Computed values

| formula | symmetry | case | functional | remark | result |
|---|---|---|---|---|---|
| Al2BiSb | I-42d | - | r2SCAN meta-GGA | - | dE_g/dT due to thermal expansion at room temperature -0.15 meV/K; thermal-expansion term of the zero-point band-gap renormalisation -31 meV; band gap shift at room temperature due to zero-point and thermal lattice expansion -50 meV |
| Sc$_{2}$Ba$_{3}$Ge$_{4}$O$_{14}$ | C2 | - | r2SCAN meta-GGA | signs depend on the cell's orientation | linear electro-optic coefficient r$_{63}$ -1.83 pm/V; linear electro-optic coefficient r$_{52}$ -1.75 pm/V; linear electro-optic coefficient r$_{22}$ -1.54 pm/V; linear electro-optic coefficient r$_{12}$ 1.12 pm/V; linear electro-optic coefficient r$_{43}$ 0.95 pm/V; linear electro-optic coefficient r$_{32}$ 0.50 pm/V |
| NbAg$_{3}$Se$_{4}$ | P$\bar{4}$3m | - | r2SCAN+rVV10 | - | Ag root mean square displacement (1D RMSD) at 298 K 0.181 angstrom; Nb root mean square displacement (1D RMSD) at 298 K 0.110 angstrom; Se root mean square displacement (1D RMSD) at 298 K 0.147 angstrom |
| Bi$_{2}$TeSe$_{2}$ | R3m | electrons | HSE06 + SOC | - | (S²σ/τ)_max at room temperature 1.9 ×10¹⁰ W/(m K² s); (S²σ/τ)_max at T = 600 K 6.3 ×10¹⁰ W/(m K² s); (S²σ/τ)_max at T = 900 K 12 ×10¹⁰ W/(m K² s) |